DFT results

When Na2LaYTe4 [P2/m] is calculated with r²SCAN, the mean separation ⟨d⟩ between sodium and its 6 closest neighbors is 3.273 Å. When NaLi3B2F10 [C2/m] is calculated with r²SCAN, the mean separation ⟨d⟩ between sodium and its 6 closest neighbors is 2.232 Å. When Li2NaO9 [No. 44] is calculated with r²SCAN, the mean separation ⟨d⟩ between sodium and its 6 closest neighbors is 2.377 Å. We ran r²SCAN on NaK2H2F [No. 63] and found that its mean separation ⟨d⟩ between sodium and its 6 closest neighbors is 2.565 Å.